- CH3CCC(CH3)O* on Al/Ni-terminated NiAl(110): RPBE//rev-vdW-DF2 (remark: the same calculation in rev-vdW-DF2 missed its lab check) adsorption energy (negative if bound) -1.26 eV, formation energy (against CH4(g), H2O(g) and H2(g)) 6.63 eV
- RuCp2 adsorbed on hydroxylated wurtzite ZnO(0001), with 5.6 bridging OH per nm², coverage 0.92 per nm², intact: RPBE-D3//r²SCAN+rVV10 (remark: not checked against measurements; the slab has an unscreened polarization field) adsorption energy (negative if bound) -0.82 eV
- SnBr4 on the (101) face of low-cristobalite SiO2 bearing 4.9 single silanol groups per nm², coverage 0.61 per nm², intact: HSE06-D3//r²SCAN+rVV10 (remark: the same calculation in r2SCAN+rVV10 missed its lab check) adsorption energy (negative if bound) -0.70 eV
- butanal adsorbed on bare β-Mo2N(001), coverage 0.69 per nm², intact: rev-vdW-DF2 (remark: the same calculation in r2SCAN+rVV10 missed its lab check; the surface is metastable, as it has a lower form) adsorption energy (negative if bound) -2.17 eV
- SiH3(NMe2) adsorbed on β-Si3N4(0001) with 6.0 F and 6.0 NH per nm², coverage 0.67 per nm², intact: HSE06-D3//r²SCAN+rVV10 (remark: not checked against measurements) adsorption energy (negative if bound) -0.57 eV
- CH2CHOH adsorbed on Ni(111): RPBE//rev-vdW-DF2 (remark: the same calculation in rev-vdW-DF2 missed its lab check) adsorption energy (negative if bound) -0.09 eV, formation energy (against CH4(g), H2O(g) and H2(g)) 3.07 eV
- aniline adsorbed on bare Si(100), with buckled dimers (p(2×2)), coverage 0.85 per nm², intact: ωB97M-V//r²SCAN+rVV10 (remark: the same calculation in r2SCAN+rVV10 missed its lab check) adsorption energy (negative if bound) -2.52 eV
- AlHMe2 adsorbed on hydroxylated anatase TiO2(001), with 4.7 terminal OH per nm², coverage 0.78 per nm², intact: rev-vdW-DF2//r²SCAN+rVV10 (remark: not checked against measurements; the real surface's reconstruction is left out; counts from the monomer, though the vapour can be largely dimers; at best metastable, as a reacted form is lower in r2SCAN+rVV10) adsorption energy (negative if bound) -1.39 eV
- Mo(C6H6)2 adsorbate on non-crystalline Al2O3 with an areal density of 7.2 OH groups per nm², coverage 0.90 per nm², intact: HSE06-D3//r²SCAN+rVV10 (remark: not checked against measurements; one small patch, and a learned potential made the glass; the surface is metastable, as it has a lower form) adsorption energy (negative if bound) -1.05 eV
- (2,4-dimethylpentadienyl)(ethylcyclopentadienyl)ruthenium adsorbed on amorphous Si2N2O with 1.7 NH2, 3.4 OH and 3.4 NH per nm², coverage 0.85 per nm², intact: rev-vdW-DF2//r²SCAN+rVV10 (remark: not checked against measurements; one small patch, and a learned potential made the glass; the surface is metastable, as it has a lower form) adsorption energy (negative if bound) -0.84 eV
- RuCp2 adsorbed on bare monoclinic HfO2(-111), coverage 0.76 per nm², intact: HSE06-D3//r²SCAN+rVV10 (remark: not checked against measurements) adsorption energy (negative if bound) -1.04 eV
- Mo(PhMe)2 adsorbed on Mo(110): RPBE//rev-vdW-DF2 (remark: the same calculation in rev-vdW-DF2 missed its lab check) adsorption energy (negative if bound) 0.04 eV, formation energy (against Mo(s), CH4(g) and H2(g)) 17.25 eV
- dicobalt hexacarbonyl tert-butylacetylene adsorbed on bare cubic TaN(100), distorted, coverage 0.65 per nm², intact: vdW-DF2 (remark: the same calculation in r2SCAN+rVV10 missed its lab check; partly dissociated, with a bond stretched by over 18%; the thin slab distorts; the surface is metastable, as it has a lower form) adsorption energy (negative if bound) -3.22 eV
- PH3 adsorbed at the Si-terminated (011) face of MnP-structured RhSi, with axes b < a < c: rev-vdW-DF2 (remark: this method missed its lab check) adsorption energy (negative if bound) -1.12 eV
- acetylacetone (enol) adsorbed on GaN(0001), with OH on three in four of the top Ga atoms and H2O on the rest, coverage 0.95 per nm², intact: rev-vdW-DF2//r²SCAN+rVV10 (remark: not checked against measurements; the slab has an unscreened polarization field; the surface is metastable, as it has a lower form) adsorption energy (negative if bound) -0.61 eV
- O2* on O-precovered Rh(111), 9.9 O nm⁻², 1.01 nm² cell: rev-vdW-DF2 (remark: this method missed its lab check on clean surfaces; the layer rearranges into a higher form than its reference, and a lower one may exist; the search may have missed a lower arrangement of the layer) adsorption energy (negative if bound) -0.42 eV
- atomic O adsorbed on bare bixbyite In2O3(111), coverage 0.56 per nm²: HSE06-D3//r²SCAN+rVV10 (remark: not checked against measurements; a bond of the surface opens) adsorption energy (negative if bound) -2.09 eV, adsorption energy (against half a free O2 molecule) 0.63 eV
- 1,2,4-triazole adsorbed on Ru(0001), with a full layer of H in fcc hollows, coverage 0.99 per nm², intact: vdW-DF2 (remark: not checked against measurements) adsorption energy (negative if bound) -0.35 eV
- N2H4(ads) on clean Cu(111), coverage 1.14 per nm², intact: vdW-DF2 (remark: the same calculation in r2SCAN+rVV10 missed its lab check) adsorption energy (negative if bound) -0.48 eV
- CH3NHCH2CH2N(CH3)CH3 adsorbed on Ni/Si-terminated NiSi(111): rev-vdW-DF2 (remark: this method missed its lab check) adsorption energy (negative if bound) -1.87 eV, formation energy (against CH4(g), NH3(g) and H2(g)) 3.12 eV
- acetylacetone (enol) adsorbed on a free monolayer of MoS2, with one top S in 16 missing, coverage 0.72 per nm², intact: ωB97M-V//r²SCAN+rVV10 (remark: not checked against measurements) adsorption energy (negative if bound) -0.66 eV
- PH3 adsorbed on Ir(111), with a quarter layer of O in fcc hollows (2×2), coverage 0.98 per nm², intact: r²SCAN+rVV10 (remark: not checked against measurements; at best metastable, as a reacted form is lower in r2SCAN+rVV10) adsorption energy (negative if bound) -2.32 eV
- AlMe2Cl adsorbed on Si0.5Ge0.5(100), with OH on each dimer's Si and H on its Ge, on alternate sides of the row, coverage 0.82 per nm², intact: HSE06-D3//r²SCAN+rVV10 (remark: not checked against measurements; one random arrangement of the alloy; counts from the monomer, though the vapour can be largely dimers) adsorption energy (negative if bound) -1.65 eV
- SiH3OH adsorbed at the Ru/Si-terminated (110) face of CsCl-type RuSi: rev-vdW-DF2 (remark: this method missed its lab check) adsorption energy (negative if bound) -1.76 eV, formation energy (against H2O(g), SiH4(g) and H2(g)) -2.40 eV
- C2H6* on N/Ti-terminated TiN(100): rev-vdW-DF2 (remark: this method missed its lab check) adsorption energy (negative if bound) -0.26 eV, formation energy (against CH4(g) and H2(g)) 0.46 eV
- NH3 on 4H-polytype SiC(000-1) whose top C atoms each carry one H, coverage 1.02 per nm², intact: RPA+rSE@PBEsol//r²SCAN+rVV10 (remark: not checked against measurements) adsorption energy (negative if bound) -0.13 eV
- AlCpI2 adsorbed on Al/Ir-terminated IrAl(110): r²SCAN+rVV10//rev-vdW-DF2 (remark: the same calculation in rev-vdW-DF2 missed its lab check; some starts fell apart, so it may be short-lived) adsorption energy (negative if bound) -4.10 eV, formation energy (against Al(s), CH4(g), HI(g) and H2(g)) 0.34 eV
- Al(C2H5)Br2 on Al-terminated Al3Ti(110): RPBE//rev-vdW-DF2 (remark: the same calculation in rev-vdW-DF2 missed its lab check; some starts fell apart, so it may be short-lived) adsorption energy (negative if bound) -0.92 eV, formation energy (against Al(s), HBr(g), CH4(g) and H2(g)) -1.42 eV
- surface-bound IrF6 on IrSi (011) in the b < a < c axis setting, Si-terminated: optB88-vdW//rev-vdW-DF2 (remark: the same calculation in rev-vdW-DF2 missed its lab check) adsorption energy (negative if bound) -4.59 eV, formation energy (against Ir(s), HF(g) and H2(g)) 1.00 eV
- EtSH adsorbed on fluorinated monoclinic ZrO2(-111), with 18.0 F per nm², coverage 0.75 per nm², intact: HSE06-D3//r²SCAN+rVV10 (remark: not checked against measurements; the surface is metastable, as it has a lower form; a bond of the surface opens) adsorption energy (negative if bound) -1.05 eV
- hexafluoroacetylacetone (enol) adsorbed on diamond(100)-(2×1), with one H on each dimer atom, coverage 0.99 per nm², intact: rev-vdW-DF2//r²SCAN+rVV10 (remark: not checked against measurements) adsorption energy (negative if bound) -0.43 eV